orthorhombic BaZnOS (barium zinc oxysulfide) in Cmcm, #63, (150)-oriented surface; r2SCAN meta-GGA; surface energy: 0.57 J/m2
YOI/In2Se3-tet bilayer; r2SCAN+rVV10 with HSE06 band edges; electron barrier from the lower sheet into the upper: 1.57 eV
BeTe (110) with a CoGa (110) overlayer; r2SCAN+rVV10 (remark: this method failed a lab check: work of separation); work of separation: 1.05 J/m²
Rh₂O₃ (001) with a Na (110) overlayer; r2SCAN+rVV10 (remark: this method failed a lab check: work of separation); work of separation: 2.26 J/m²